DFT results

Formula	Space group	Case	Theory	Remark	Result
surface reaction H2O2(ads) → 2 OH(ads) on Ir(111) with CO preadsorbed at a coverage of 7.8 nm⁻²	-	1.03 nm² cell	RPBE//rev-vdW-DF2	the layer rearranges into a higher form than its reference, and a lower one may exist; it binds differently on the clean surface	transition-state destabilisation relative to the clean surface, both energies referenced to the gas (positive = less stable) 0.63 eV
4H-SiC	P63mc	Sc on Si's site next to interstitial H, 4H polytype, charge 0, on the Si site with 4 C at 1.88 to 1.89 Å	r²SCAN	such values missed their lab check	ΔEB(C 1s) w.r.t. perfect bulk (initial-state approx., 1 atom, 0.5 Å from defect center) 0.50 eV; ΔEB(Si 2p) w.r.t. perfect bulk (initial-state approx., 1 atom, 2.0 Å from defect center) 0.31 eV; ΔEB(Si 2p) relative to the perfect crystal (initial state, mean of 2 atoms 2.1 Å from the defect centre) 0.31 eV; ΔEB(C 1s) w.r.t. perfect bulk (initial-state approx., 1 atom, 3.0 Å from defect center) 0.33 eV; initial-state chemical shift of the carbon 1s binding energy with respect to the defect-free host, averaged over 2 atoms 3.1 Å from the defect centre (3rd of 3 environments at that distance in descending order of value) -0.84 eV; initial-state ΔEB(C 1s) w.r.t. perfect crystal (one atom at r = 3.1 Å from defect center, 2nd highest value of 3 site types at this r) -0.77 eV
interstitial oxygen near the interface between amorphous SiO2 and amorphous InGaZnO4 in model 2	-	4.0 Å into the amorphous InGaZnO4 from interface 2, bonded to 2 In + 1 Zn at charge +1, bonded to 2 In + 1 Zn at charge -2	HSE	one site in one model; the defect moves or rebonds away from this site	net spin magnetic moment in charge state -2 0.00 μ_B; length of the shortest bond formed by the O atom, with Zn, charge state -2 1.946 Å; IAO partial charge on O (charge state -2) -0.99 e
rutile cell of 16 TiO2 formula units in which 1 In and 1 Sb occupy Ti sites	-	lowest arrangement found, stress-free, space group P1	r²SCAN+rVV10	not checked against measurements; the rutile cell can't hold a distortion that may lower it	largest deviation of O from its ideal lattice site 0.18 Å